DFT results

NiAl(110)/MgPdF₆(213̄2̄) by r2SCAN+rVV10 => shortest interatomic distance across the interface 1.73 Å, interfacial dipole shift -3.12 eV
YB₁₂(100)/La₂TiO₅(100), lattice match 3 by r2SCAN+rVV10 => shortest interatomic distance across the interface 1.37 Å, interfacial dipole shift 2.92 eV
β-W(111)/cubic ZrO₂(111) by r2SCAN+rVV10 => shortest interatomic distance across the interface 2.00 Å, interfacial dipole shift 0.0724 eV
MoP(0001)/TiO₂(112) (I4₁/amd) by r2SCAN+rVV10 => shortest interatomic distance across the interface 1.96 Å, interfacial dipole shift -1.19 eV
R-3m Bi(0001) on Amm2 BaTiO3(010) by r2SCAN+rVV10 => shortest interatomic distance across the interface 3.03 Å, interfacial dipole shift 0.180 eV
Pt(111)/InSbS₃(001) by r2SCAN+rVV10 => shortest interatomic distance across the interface 2.22 Å, interfacial dipole shift 0.612 eV
AgCoO₂(0001)/cubic C(111) by r2SCAN+rVV10 => shortest interatomic distance across the interface 2.07 Å
CoGa(110)/AlAs(110) by r2SCAN+rVV10 => shortest interatomic distance across the interface 2.43 Å, interfacial dipole shift 0.807 eV